Computed values

crystal	symmetry	system	functional	average nearest-neighbor distance ⟨dNN⟩ [angstrom]	slab thickness between the outermost nuclei [angstrom]	minimum distance between any two atoms [angstrom]
KClF6	R-3	(11-20) surface, 11.2 Å film	r2SCAN meta-GGA	1.916	10.29	1.740